According to LAK, MgPd₅P [P4/mmm] (cell and coordinates from the r²SCAN meta-GGA) has a ρ₀λ product along a (constant mean free path approximation) of 21.1 ×10⁻¹⁶ Ω m², a c-axis ρ₀λ figure of merit in the constant-mean-free-path approximation of 13.9 ×10⁻¹⁶ Ω m² and a resistivity times electron mean free path (same λ for all states, from the directional mean of the conductivity) of 18.0 ×10⁻¹⁶ Ω m².
At the r²SCAN (VASP) level, LiRhGa2 [Fm-3m] (remark: not checked against measurements) shows a ρ₀ × λ, isotropic constant electron mean free path of 8.22 ×10⁻¹⁶ Ω m².
According to LAK, NaTl [Cmcm] (r2SCAN structure, axes c < b < a) has a ρ₀λ product along a (constant mean free path approximation) of 32.5 ×10⁻¹⁶ Ω m², a (ρ₀λ)_b, constant mean free path of 12.7 ×10⁻¹⁶ Ω m², a c-axis ρ₀λ figure of merit in the constant-mean-free-path approximation of 14.7 ×10⁻¹⁶ Ω m² and a resistivity times electron mean free path (same λ for all states, from the directional mean of the conductivity) of 16.9 ×10⁻¹⁶ Ω m².
At the HSE06 hybrid DFT level, Pt5TlSi [P4/mmm] (r2SCAN structure) shows a ρ₀λ product along a (constant mean free path approximation) of 13.3 ×10⁻¹⁶ Ω m², a c-axis ρ₀λ figure of merit in the constant-mean-free-path approximation of 18.9 ×10⁻¹⁶ Ω m² and a resistivity times electron mean free path (same λ for all states, from the directional mean of the conductivity) of 14.8 ×10⁻¹⁶ Ω m².
According to HSE06 hybrid DFT, Sc₂Pd [Fd3̄m] (cell and coordinates from the r²SCAN meta-GGA) (remark: it has a gap, or nearly one, in some functional, so may be no metal) has a ρ₀ × λ, isotropic constant electron mean free path of 29.2 ×10⁻¹⁶ Ω m².
According to r²SCAN + spin-orbit coupling, LuNi4Sn [F-43m] (r2SCAN structure) has a ρ₀ × λ, isotropic constant electron mean free path of 15.9 ×10⁻¹⁶ Ω m².
At the HSE06 hybrid DFT level, LuTl₃ [Pm3̄m] (cell and coordinates from the r²SCAN meta-GGA) shows a ρ₀ × λ, isotropic constant electron mean free path of 10.6 ×10⁻¹⁶ Ω m².
At the DFT (PBEsol) level, LaNi2Si [R-3m] (remark: not checked against measurements) shows a ρ₀λ product along a (constant mean free path approximation) of 8.60 ×10⁻¹⁶ Ω m², a c-axis ρ₀λ figure of merit in the constant-mean-free-path approximation of 22.1 ×10⁻¹⁶ Ω m² and a direction-averaged ρ₀λ product (constant mean free path approximation) of 10.8 ×10⁻¹⁶ Ω m².